Calculated properties

Ni3W (Pm-3n) by DFT (PBEsol) -> lowest zone-center optical phonon frequency (negative if imaginary) 97.47 1/cm
PdPtHf4 (P4/mmm), +1.2% uniaxial deformation along [001] by DFT (PBEsol) -> lowest zone-center optical phonon frequency (negative if imaginary) 62.17 1/cm
GaMg7 (Fm-3m) by SOGGA -> lowest zone-center optical phonon frequency (negative if imaginary) 89.07 1/cm
orthorhombic perovskite InYO3, +3% (001) biaxial strain by CHGNet 0.3.0+D3(BJ) (machine-learned potential) -> lowest zone-center optical phonon frequency (negative if imaginary) 82.91 1/cm
InAlSb2 (P3m1) by DFT (PBEsol) -> lowest zone-center optical phonon frequency (negative if imaginary) 36.04 1/cm, lattice thermal conductivity at 300 K, averaged over x, y and z 11.74 W/(m·K), in-plane (⊥ c) lattice thermal conductivity at 300 K 12.66 W/(m·K), phonon thermal conductivity along the c-axis at 300 K 9.912 W/(m·K), average lattice thermal conductivity of the isotopically pure crystal at 300 K 11.84 W/(m·K)
Al3Ag4 (Immm), -2% (001) biaxial strain by DFT (PBEsol) -> lowest zone-center optical phonon frequency (negative if imaginary) 62.06 1/cm
LiHf2N3 (P-3m1) by PET-OMAD-S (machine-learned potential) -> lowest zone-center optical phonon frequency (negative if imaginary) 70.61 1/cm
KFr2AsH2F4 (I4/mmm) by PET-MAD-S 1.6 (machine-learned potential) -> lowest zone-center optical phonon frequency (negative if imaginary) -496.9 1/cm
GaMgNiRu (F-43m) by hybrid DFT (HSE06) -> lowest zone-center optical phonon frequency (negative if imaginary) 198.9 1/cm
Zn3MgSe4 (R3m), cell parameters taken from CdZn3Se4 by hybrid DFT (HSE06) -> lowest zone-center optical phonon frequency (negative if imaginary) 41.71 1/cm
GaInSTe (P-3m1), -1% (0001) biaxial strain by BEEF-vdW -> lowest zone-center optical phonon frequency (negative if imaginary) 17.80 1/cm
TaRhAu2 (P4/mmm) by PET-OMAD-S (machine-learned potential) (remark: doubtful: it relaxed to a cell whose proportions differ from the given one's by over 8%) -> lowest zone-center optical phonon frequency (negative if imaginary) 72.60 1/cm